Simulation summary

With GGA-PBEsol, we obtain for a neutral nickel monovacancy in AlNiIrY₂ (#44) (30-atom cell, from the pure elements) a defect formation energy of 1.67 eV.